Simulation summary

ZrSe2 (P-3m1, #164) by AMSET (r2SCAN's bands fitted to HSE06's, with spin-orbit coupling) -> share of polar phonons in the pure crystal's scattering of electrons at 300 K 96 %, ratio of the best axis's peak power factor with electrons at 300 K by AMSET to the worst axis's at that doping 3.5, peak power factor with electrons at 300 K by AMSET along the best axis 46.8 μW/(cm K²), conductivity with 10¹⁹ electrons per cm³ at 300 K by AMSET 117 S/cm, mobility with 10¹⁹ electrons per cm³ at 300 K by AMSET 73 cm²/(V s)
ordered Hg0.2Cd0.8Se (R3m, #160) by AMSET without the carriers' screening of phonons (r2SCAN's bands fitted to HSE06's, with spin-orbit coupling) -> share of polar phonons in the pure crystal's scattering of electrons at 300 K 97 %, ratio of the best axis's peak power factor with electrons at 300 K by AMSET to the worst axis's at that doping 1.1, peak power factor with electrons at 300 K by AMSET along the best axis 2.8 μW/(cm K²), conductivity with 10¹⁹ electrons per cm³ at 300 K by AMSET 496 S/cm, mobility with 10¹⁹ electrons per cm³ at 300 K by AMSET 309 cm²/(V s)
GeSe2 (I-42d) by AMSET without the carriers' screening of phonons (r2SCAN's bands fitted to HSE06's, with spin-orbit coupling) -> share of polar phonons in the pure crystal's scattering of electrons at 300 K 99 %, ratio of the best axis's peak power factor with electrons at 300 K by AMSET to the worst axis's at that doping 1.7, peak power factor with electrons at 300 K by AMSET along the best axis 8.2 μW/(cm K²), conductivity with 10¹⁹ electrons per cm³ at 300 K by AMSET 32 S/cm, mobility with 10¹⁹ electrons per cm³ at 300 K by AMSET 20 cm²/(V s)
Ag2ZnSiS4 (I-4, #82) by AMSET without the carriers' screening of phonons (r2SCAN's bands fitted to HSE06's, with spin-orbit coupling) -> share of polar phonons in the pure crystal's scattering of electrons at 300 K 82 %, ratio of the best axis's peak power factor with electrons at 300 K by AMSET to the worst axis's at that doping 1.1, peak power factor with electrons at 300 K by AMSET along the best axis 2.8 μW/(cm K²), conductivity with 10¹⁹ electrons per cm³ at 300 K by AMSET 160 S/cm, mobility with 10¹⁹ electrons per cm³ at 300 K by AMSET 100 cm²/(V s)